| Formula | System | Functional | Remark | Result |
|---|---|---|---|---|
| W on In's site near the interface of amorphous Al2O3 on bixbyite In2O3(001) | 0.9 Å into the bixbyite In2O3 from interface 1 | TASK | one site in one model; shallow levels aren't counted | stable charge with the Fermi level at the VBM of bixbyite In2O3 3 e; stable charge with the Fermi level at the CBM of bixbyite In2O3 2 e |
| ZrO<sub>2</sub>(-111) (monoclinic, hydroxylated, bridging OH at 4.5 nm⁻²) | N atom (in C6H4N3; bonded to 2 N, and to Zr of the surface) of reacted benzotriazole (split into C6H4N3 (on Zr) and H (on O)), at a coverage of 0.75/nm² | r²SCAN ΔSCF on r²SCAN+rVV10 geometries | its lab check passed, but had no case like this; other products may be lower | core-level N 1s binding energy (from the vacuum level of the adsorbate-free surface, calibrated to one measured line) 405.02 eV |
| monoclinic HfO<sub>2</sub>(-111) ALD starting surface with 2.3 terminal hydroxyls and 2.3 bridging hydroxyls (OH) per nm² | reaction O-H* + RuCp2 → O-Ru(C5H5)* + CpH (first ligand exchange), A = 1.31 nm² per surface cell | ωB97M-V//r²SCAN+rVV10 | r2SCAN+rVV10 missed its lab check on barriers; the reference surface relaxed to a lower form | activation barrier (from the adsorbed state) 2.21 eV; transition-state energy (relative to the separated reactants) 1.36 eV; reverse barrier (from the adsorbed products) 0.56 eV; overall barrier (largest rise from any state to a later one, desorption included) 3.10 eV |
| conversion of the ring species cyclo[C(CHCH<sub>3</sub>)CHCHCHCHCH]* to cyclo[C(CHCH<sub>2</sub>)CHCHCHCHCH]* with release of H* onto Ru(10-11) | - | RPBE//rev-vdW-DF2 | not checked against measurements | reaction energy (each species adsorbed separately) -0.34 eV |
| SiGe cluster model Si(GeH<sub>3</sub>)(SiH<sub>3</sub>)<sub>2</sub>-H undergoing Si-H oxidation by H<sub>2</sub>O<sub>2</sub> in water | etchant conc. 1 M, single-step oxidation, 3 added explicit H₂O | ωB97M-V/SMD//B3LYP-D4 | this method missed its lab check; B3LYP-D4 and ωB97M-V disagree, so the saddle may be misplaced; probably too high, as this functional overestimates saddles with a long O-O bond | gas-phase electronic part of the Gibbs energy barrier at 25 °C 105.8 kJ/mol; continuum solvation part of the Gibbs energy barrier at 25 °C 33.6 kJ/mol; zero-point part of the Gibbs energy barrier at 25 °C -8.2 kJ/mol; thermal enthalpy part of the Gibbs energy barrier at 25 °C 1.7 kJ/mol; entropic (-TΔS) part of the Gibbs energy barrier at 25 °C 48.1 kJ/mol |
| a-SiOCN containing 11 at.% H (Si<sub>40</sub>O<sub>40</sub>N<sub>18</sub>C<sub>10</sub>H<sub>14</sub> cell) | reaction Si-C + NH3 → Si-NH2 + H-C of one molecule with one Si-C bond, at one 1.88 Å bond picked as typical, with the attacked Si bonded to 2 O, 1 N and 1 C, and the leaving C to 2 H and 2 Si at angles of 106°, 106° and 129° to the bond, in the product | r²SCAN+rVV10 | the glass is a bond-switching model | distance from the attacked Si to the leaving C 2.72 Å; distance from the attacked Si to the molecule's N 1.72 Å; distance from the molecule's N to the transferred H 2.05 Å; distance from the leaving C to the transferred H 1.08 Å |
| aqueous conversion of [WO2(OH)2(H2O)2] (distorted octahedral, singlet) to [WO2(OH)2] (tetrahedral, singlet) | H₂O(l) used to balance the equation | r²SCAN-D4/SMD//B3LYP-D4 with no outer waters | not checked against measurements | standard Gibbs energy change at 25 °C 8.2 kJ/mol |
| one iridium atom incorporated on the nickel sublattice of NiSi at 1.7 Å below the Ni/Si-terminated (111) face | cell edges b₀ < a₀ < c₀ | r²SCAN+rVV10 on rescaled rev-vdW-DF2 geometries | the same calculation in rev-vdW-DF2 missed its lab check on pure metals | substitution energy (Ir taken from solid Ir, Ni returned to ferromagnetic solid Ni) -0.56 eV; segregation energy (from the like site 4.0 Å deep, negative if this site is favored) -0.13 eV |